compound & symmetry & system & functional & remark & result \\
\hline
MoV$_2$(110) & No. 139 & film 6.4 angstroms in thickness & r2SCAN+SOC & - & WF 4.84 eV \\
TiHfGe(10-10) & No. 189 & film 6.1 angstroms in thickness & hybrid DFT (HSE06) & - & D(E) averaged from about 0.2 eV below to about 0.2 eV above E$_F$ 0.915 states/eV per atom \\
Sn$_2$Cu$_2$Mg$_2$Sr(10-11) & No. 166 & film 11.5 angstroms in thickness & PET-MAD-S 1.6 (machine-learned potential) & - & γ$_{surf}$ 1.25 J/m2 \\
Ga$_5$Cu$_6$Sc$_3$ & No. 12 & neutral scandium-site vacancy (12-fold site), cell size N$_{atoms}$ = 28 & DFT (r2SCAN) & - & mean outward relaxation of the nearest neighbours around the defect -0.005 Å; largest displacement magnitude among host-lattice atoms 0.142 Å \\
Mg3Pd4Al2 & P-3m1 & (10-10) surface, 11.3 Å film & DFT (PBEsol) & - & WF 3.91 eV \\
WMo3Se4Te4 & Pmm2 & neutral W-on-Se antisite (next to 2 Mo and 1 W), 24-atom cell, from the pure elements & rVV10 & - & formation enthalpy 5.08 eV \\
Al$_2$NbHf$_3$C$_2$ & No. 156 & aluminum-site lead (next to 6 Al, 3 Hf and 3 Nb), 1 of 8 replaced & r2SCAN+SOC & - & D(E) averaged from about 0.4 eV below to about 0.4 eV above E$_F$ 0.297 states/eV per atom \\
NbMn4P2 & P42/mnm & - & vdW-DF2 & - & D(E) averaged from about 0.4 eV below to about 0.4 eV above E$_F$ 0.967 states/eV per atom \\
Co$_3$Fe$_4$ & No. 139 & - & DFT (PBEsol) & - & total magnetic moment per atom 2.25 μ_B/atom \\
MgPSe3 & - & Si substituting for P in a sheet, 7.14% Si & HSE03 & - & theoretical width of the largest electronic gap close to E$_F$ 2.709 eV; total spin magnetic moment of the cell 1 Bohr magnetons; highest spin magnetic moment among all atomic sites 0.101 Bohr magnetons \\
D022 TaPd3 & I4/mmm & Rh substituting for Ta, 1 in 9 & DFT (r2SCAN) & - & D(E) averaged from about 0.4 eV below to about 0.4 eV above E$_F$ 0.449 states/eV per atom \\
ReSc$_6$O$_{12}$ & No. 148 & neutral scandium-site vacancy, 38-atom host supercell, chemical potentials taken from the elemental phases & r2SCAN+D3(BJ)-ATM & doubtful: it includes the strain energy of another functional's geometry & formation enthalpy 10.78 eV \\
Zr$_5$Si$_2$As & No. 69 & neutral native silicon interstitial, cell size N$_{atoms}$ = 32 & DFT (PBEsol) & - & D(E) averaged from about 0.4 eV below to about 0.4 eV above E$_F$ 0.685 states/eV per atom \\
Mo$_3$Nb$_5$(110) & No. 123 & film 4.5 angstroms in thickness & DFT (r2SCAN) & - & average distance from each atom to its closest neighbor 2.590 Å; slab thickness d between the centres of the outermost atoms 2.163 Å; separation of the closest pair of atoms 2.582 Å \\
GaGd$_3$O & No. 221 & - & hybrid DFT (HSE06) & - & D(E) averaged from about 0.4 eV below to about 0.4 eV above E$_F$ 0.444 states/eV per atom; spin polarization around the Fermi energy 35.59 %; highest spin magnetic moment among all atomic sites 7.060 Bohr magnetons \\
InLaOSe$_2$(110) & No. 39 & film 7.9 angstroms in thickness & hybrid DFT (HSE06) & - & IP 5.93 eV \\